{"compound": "the gas-phase protolysis Mo(CH2CHCH2)4 + N2H4 → Mo(CH2CHCH2)3(NH2NH) + CH3CHCH2", "method": "transition-state theory with Eckart tunneling on ωB97M-V//ωB97X-D3(BJ)", "remark": "this method missed its lab check on rates", "log10 of the bimolecular rate constant in cm³/(molecule·s) at 100 °C (high-pressure limit)": -28.2, "log10 of the bimolecular rate constant in cm³/(molecule·s) at 200 °C (high-pressure limit)": -25.3, "log10 of the bimolecular rate constant in cm³/(molecule·s) at 300 °C (high-pressure limit)": -23.4, "log10 of the bimolecular rate constant in cm³/(molecule·s) at 400 °C (high-pressure limit)": -21.9}
{"compound": "the gas-phase ligand exchange Si(OCH3)4 + SiH3N(CH3)2 → Si(N(CH3)2)(OCH3)3 + SiH3OCH3", "method": "transition-state theory with Eckart tunneling on r²SCAN-D4//ωB97X-D3(BJ)", "remark": "not checked against measurements", "log10 of the bimolecular rate constant in cm³/(molecule·s) at 100 °C (high-pressure limit)": -24.1, "log10 of the bimolecular rate constant in cm³/(molecule·s) at 200 °C (high-pressure limit)": -22.7, "log10 of the bimolecular rate constant in cm³/(molecule·s) at 300 °C (high-pressure limit)": -21.6, "log10 of the bimolecular rate constant in cm³/(molecule·s) at 400 °C (high-pressure limit)": -20.9}
{"compound": "the gas-phase protolysis Mo(CH2CHCH2)4 + HCOOH → Mo(CH2CHCH2)3(HCOO) + CH3CHCH2", "method": "transition-state theory with Eckart tunneling on PBE0-D3(BJ)//ωB97X-D3(BJ)", "remark": "the same calculation in ωB97M-V missed its lab check on rates; part of the path wasn't followed, so the barrier may be higher", "log10 of the bimolecular rate constant in cm³/(molecule·s) at 100 °C (high-pressure limit)": -27.3, "log10 of the bimolecular rate constant in cm³/(molecule·s) at 200 °C (high-pressure limit)": -24.6, "log10 of the bimolecular rate constant in cm³/(molecule·s) at 300 °C (high-pressure limit)": -22.7, "log10 of the bimolecular rate constant in cm³/(molecule·s) at 400 °C (high-pressure limit)": -21.4}
{"compound": "homogeneous gas reaction in which IrCl(CO)3 oxidatively adds SiH2Cl2 to afford IrH(SiHCl2)Cl(CO)3", "method": "transition-state theory with Eckart tunneling on r²SCAN-D4//ωB97X-D3(BJ)", "remark": "the same calculation in ωB97M-V missed its lab check on rates; may be far slower at low pressure", "log10 of the bimolecular rate constant in cm³/(molecule·s) at 100 °C (high-pressure limit)": -16.9, "log10 of the bimolecular rate constant in cm³/(molecule·s) at 200 °C (high-pressure limit)": -16.6, "log10 of the bimolecular rate constant in cm³/(molecule·s) at 300 °C (high-pressure limit)": -16.3, "log10 of the bimolecular rate constant in cm³/(molecule·s) at 400 °C (high-pressure limit)": -16.1}
{"compound": "vapor-phase conversion of Pt(CH3)2(CO)2 and AlH3 into PtH(CH3)(CO)2 and AlH2(CH3) by exchange of ligands", "method": "transition-state theory with Eckart tunneling on ωB97M-V//ωB97X-D3(BJ)", "remark": "not checked against measurements; a lower saddle may exist; overstated, as the saddle lies below the reactants", "log10 of the bimolecular rate constant in cm³/(molecule·s) at 100 °C (high-pressure limit)": -10.2, "log10 of the bimolecular rate constant in cm³/(molecule·s) at 200 °C (high-pressure limit)": -10.9, "log10 of the bimolecular rate constant in cm³/(molecule·s) at 300 °C (high-pressure limit)": -11.4, "log10 of the bimolecular rate constant in cm³/(molecule·s) at 400 °C (high-pressure limit)": -11.7}
{"compound": "gas-phase protolysis MnCp2 + CH3OH → Mn(CH3O)Cp + CpH", "method": "transition-state theory with Eckart tunneling on PBE0-D3(BJ)//ωB97X-D3(BJ)", "remark": "the same calculation in ωB97M-V missed its lab check on rates; a ground state's spin is unsure", "log10 of the bimolecular rate constant in cm³/(molecule·s) at 100 °C (high-pressure limit)": -16.8, "log10 of the bimolecular rate constant in cm³/(molecule·s) at 200 °C (high-pressure limit)": -16.1, "log10 of the bimolecular rate constant in cm³/(molecule·s) at 300 °C (high-pressure limit)": -15.7, "log10 of the bimolecular rate constant in cm³/(molecule·s) at 400 °C (high-pressure limit)": -15.3}
{"compound": "Ta(CH3O)(CH3)3Cl + CH3OH → Ta(CH3O)2(CH3)3 + HCl (gas-phase protonolysis)", "method": "transition-state theory with Eckart tunneling on ωB97M-V//ωB97X-D3(BJ)", "remark": "this method missed its lab check on rates", "log10 of the bimolecular rate constant in cm³/(molecule·s) at 100 °C (high-pressure limit)": -17.0, "log10 of the bimolecular rate constant in cm³/(molecule·s) at 200 °C (high-pressure limit)": -16.5, "log10 of the bimolecular rate constant in cm³/(molecule·s) at 300 °C (high-pressure limit)": -16.1, "log10 of the bimolecular rate constant in cm³/(molecule·s) at 400 °C (high-pressure limit)": -15.8}
{"compound": "SnHCl + H2 → SnH2 + HCl (gas-phase protonolysis)", "method": "transition-state theory with Eckart tunneling on PBE0-D3(BJ)//ωB97X-D3(BJ)", "remark": "the same calculation in ωB97M-V missed its lab check on rates", "log10 of the bimolecular rate constant in cm³/(molecule·s) at 100 °C (high-pressure limit)": -26.1, "log10 of the bimolecular rate constant in cm³/(molecule·s) at 200 °C (high-pressure limit)": -22.6, "log10 of the bimolecular rate constant in cm³/(molecule·s) at 300 °C (high-pressure limit)": -20.6, "log10 of the bimolecular rate constant in cm³/(molecule·s) at 400 °C (high-pressure limit)": -19.2}
{"compound": "gas-phase reaction MoCp2 + cyclo[NHSiH2NHSiH2] → MoH(cyclo[NSiH2NHSiH2])Cp2", "system": "second reactant: a molecular model of a silazane ring of two Si; surface modeled: silicon nitride", "method": "transition-state theory with Eckart tunneling on PBE0-D3(BJ)//ωB97X-D3(BJ)", "remark": "not checked against measurements; a structure keeps a stray imaginary mode; needs a change of spin, so may be far slower; another path, which needs no crossing of spins, may set the rate", "singlet-channel log₁₀[k∞(100 °C)/(cm³ molecule⁻¹ s⁻¹)]": -19.9, "singlet-channel log₁₀[k∞(200 °C)/(cm³ molecule⁻¹ s⁻¹)]": -19.0, "singlet-channel log₁₀[k∞(300 °C)/(cm³ molecule⁻¹ s⁻¹)]": -18.4, "singlet-channel log₁₀[k∞(400 °C)/(cm³ molecule⁻¹ s⁻¹)]": -17.9}
{"compound": "protonolysis reaction SnCl4 + HN(CH3)2 → Sn(N(CH3)2)Cl3 + HCl in the gas phase", "method": "transition-state theory with Eckart tunneling on CCSD(T)//ωB97X-D3(BJ)", "remark": "the same calculation in ωB97M-V missed its lab check on rates; its basis overbinds saddles with such heavy atoms, so the barrier is probably too low", "log10 of the bimolecular rate constant in cm³/(molecule·s) at 100 °C (high-pressure limit)": -18.7, "log10 of the bimolecular rate constant in cm³/(molecule·s) at 200 °C (high-pressure limit)": -17.8, "log10 of the bimolecular rate constant in cm³/(molecule·s) at 300 °C (high-pressure limit)": -17.2, "log10 of the bimolecular rate constant in cm³/(molecule·s) at 400 °C (high-pressure limit)": -16.8}
{"compound": "vapor-phase conversion of WH(O)Cl3 and AlH3 into WH2(O)Cl2 and AlH2Cl by exchange of ligands", "method": "transition-state theory with Eckart tunneling on r²SCAN-D4//ωB97X-D3(BJ) (ωB97X-V for some structures)", "remark": "not checked against measurements; overstated, as the saddle lies below the reactants", "log10 of the bimolecular rate constant in cm³/(molecule·s) at 100 °C (high-pressure limit)": -11.8, "log10 of the bimolecular rate constant in cm³/(molecule·s) at 200 °C (high-pressure limit)": -12.0, "log10 of the bimolecular rate constant in cm³/(molecule·s) at 300 °C (high-pressure limit)": -12.1, "log10 of the bimolecular rate constant in cm³/(molecule·s) at 400 °C (high-pressure limit)": -12.2}
{"compound": "MoCl5 + HBr → MoBrCl4 + HCl (gas-phase protonolysis)", "method": "transition-state theory with Eckart tunneling on CCSD(T)//ωB97X-D3(BJ)", "remark": "the same calculation in ωB97M-V missed its lab check on rates; its basis overbinds saddles with such heavy atoms, so the barrier is probably too low", "log10 of the bimolecular rate constant in cm³/(molecule·s) at 100 °C (high-pressure limit)": -16.6, "log10 of the bimolecular rate constant in cm³/(molecule·s) at 200 °C (high-pressure limit)": -16.0, "log10 of the bimolecular rate constant in cm³/(molecule·s) at 300 °C (high-pressure limit)": -15.5, "log10 of the bimolecular rate constant in cm³/(molecule·s) at 400 °C (high-pressure limit)": -15.2}
{"compound": "Ga(CH3)F2 + HF → GaF3 + CH4 (gas-phase protonolysis)", "method": "transition-state theory with Eckart tunneling on ωB97M-V//ωB97X-D3(BJ)", "remark": "this method missed its lab check on rates", "log10 of the bimolecular rate constant in cm³/(molecule·s) at 100 °C (high-pressure limit)": -20.2, "log10 of the bimolecular rate constant in cm³/(molecule·s) at 200 °C (high-pressure limit)": -18.8, "log10 of the bimolecular rate constant in cm³/(molecule·s) at 300 °C (high-pressure limit)": -17.8, "log10 of the bimolecular rate constant in cm³/(molecule·s) at 400 °C (high-pressure limit)": -17.0}
{"compound": "B(CH3)3 + HI → BI(CH3)2 + CH4 (gas-phase protonolysis)", "method": "transition-state theory with Eckart tunneling on PBE0-D3(BJ)//ωB97X-D3(BJ)", "remark": "the same calculation in ωB97M-V missed its lab check on rates", "log10 of the bimolecular rate constant in cm³/(molecule·s) at 100 °C (high-pressure limit)": -20.8, "log10 of the bimolecular rate constant in cm³/(molecule·s) at 200 °C (high-pressure limit)": -19.3, "log10 of the bimolecular rate constant in cm³/(molecule·s) at 300 °C (high-pressure limit)": -18.2, "log10 of the bimolecular rate constant in cm³/(molecule·s) at 400 °C (high-pressure limit)": -17.4}
{"compound": "gas-phase ligand exchange SiH2I2 + Al(N(CH3)2)3 → SiH2IN(CH3)2 + Al(N(CH3)2)2I", "method": "transition-state theory with Eckart tunneling on PW6B95-D3(BJ)//ωB97X-D3(BJ)", "remark": "not checked against measurements; overstated, as the saddle lies below the reactants", "log10 of the bimolecular rate constant in cm³/(molecule·s) at 100 °C (high-pressure limit)": -14.1, "log10 of the bimolecular rate constant in cm³/(molecule·s) at 200 °C (high-pressure limit)": -14.4, "log10 of the bimolecular rate constant in cm³/(molecule·s) at 300 °C (high-pressure limit)": -14.6, "log10 of the bimolecular rate constant in cm³/(molecule·s) at 400 °C (high-pressure limit)": -14.8}
{"compound": "protonolysis reaction Zn(C2H5)2 + (CH3)3CNH2 → Zn((CH3)3CNH)(C2H5) + C2H6 in the gas phase", "method": "transition-state theory with Eckart tunneling on r²SCAN-D4//ωB97X-D3(BJ)", "remark": "the same calculation in ωB97M-V missed its lab check on rates", "log10 of the bimolecular rate constant in cm³/(molecule·s) at 100 °C (high-pressure limit)": -24.9, "log10 of the bimolecular rate constant in cm³/(molecule·s) at 200 °C (high-pressure limit)": -23.1, "log10 of the bimolecular rate constant in cm³/(molecule·s) at 300 °C (high-pressure limit)": -21.8, "log10 of the bimolecular rate constant in cm³/(molecule·s) at 400 °C (high-pressure limit)": -20.8}